According to DFT-r2SCAN, an O atom (bonded to 1 In, 1 Ga and 1 Zn; 3.30 Å from the defect) at interstitial H (charge -1; as a hydroxyl; nearest metals Ga at 2.4 Å, Zn at 2.6 Å, In at 2.6 Å, Ga at 3.0 Å and Ga at 3.1 Å) in low-density amorphous structure of InGaZnO₄ at 4.75 grams per cubic centimetre (remark: not checked against measurements; a learned potential made the glass; metals trap two of the electrons, and in HSE06 such forms are almost never as stable as charge +1; includes a lasting rearrangement of the glass; without the cell's charged background, about 0.2 eV higher per unit of positive charge; with the core hole its sign may differ) has an initial-state contribution to the O 1s binding energy shift from the average over O atoms in the defect-free film of -0.33 eV and an initial-state contribution to the O 1s binding energy shift, referenced to the same atom with no defect present of -0.50 eV.